Calculated properties

Q: What does r2SCAN+U give for Mg3Fe3O8 [R-3m]?
A: The colour CIELAB (L*) is 42, the colour CIELAB (a*) is -4, the colour CIELAB (b*) is -10 and the colour CIELAB (C*) is 11.

Q: What does r2SCAN give for hexagonal EuIn2 [P6_3/mmc, No. 194]?
A: The plasma frequency is 1.69 eV, the rms Fermi velocity is 4.58 ×10⁵ m/s, the resistivity times mean free path is 81.8 ×10⁻¹⁶ Ω m², the lowest plasma frequency is 1.26 eV, the highest plasma frequency is 1.87 eV and the resistivity times mean free path along best axis is 67.5 ×10⁻¹⁶ Ω m².

Task: estimate the r2SCAN result for HfTiAsP [P-6m2].
Answer: wavelength (dip in reflectance) 410 nm and reflectance (dip in reflectance) 42 %

Q: What does HSE06 give for monoclinic Li5GaGe2O8 [P2_1, No. 4]?
A: The calculated least direct gap is 5.04 eV and the calculated band gap with spin-orbit coupling is 5.04 eV.

Q: What does r2SCAN give for orthorhombic La5PtGa2 [Pbam, No. 55]?
A: The formation energy is -0.68 eV/atom.

Task: estimate the r2SCAN result for orthorhombic Ca2CeO4 [Pbam, No. 55].
Answer: electron density of states mass 24 m_e, effective density of conduction states at 300 K 2.9e+21 per cm³, distance to the next conduction band 0.00 eV, hole mass 4.3 m_e, hole density of states mass 4.9 m_e and effective density of valence states at 300 K 2.7e+20 per cm³

Q: What does HSE06 give for rhombohedral Rb2NiPu3O12 [R-3m, No. 166]?
A: The calculated least direct gap is 2.17 eV.

Task: estimate the r2SCAN result for orthorhombic Y3MgIn [Cmcm, No. 63].
Answer: states at the Fermi level per eV per atom of its element (Y 4d) 0.81, states at the Fermi level per eV per atom of its element (In 5s) 0.008 and states at the Fermi level per eV per atom of its element (In 5p) 0.11

Task: estimate the r2SCAN result for YBO3 [Cmcm].
Answer: volume 12.2 Å³/atom

Q: What does r2SCAN shifted to the HSE06 gap give for trigonal ErAlTeO6 [P-31c, No. 163] (remark: 4f levels left out)?
A: The onset of direct absorption at 1 per μm is 5.87 eV, the calculated onset above band gap is 0.30 eV, the onset of direct absorption at 10 per μm is 6.18 eV, the direct absorption at 589 nm is 0.00 per μm and the efficiency of an ideal solar cell 0.5 μm thick by direct absorption is 0.0 %.

Q: What does r2SCAN+SOC give for tetragonal CaGa2SiN4 [I-42m, No. 121]?
A: The valence spin splitting is 0.00 meV and the conduction spin splitting is 0.00 meV.

Task: estimate the r2SCAN+U+rVV10 shifted to the HSE06 gap result for monoclinic RbCaMnCl6 [C2, No. 5].
Answer: refractive index at 589 nm (at 37° from a) 1.55, refractive index at 589 nm (at 40° from c) 1.79 and refractive index at 589 nm (along b) 1.83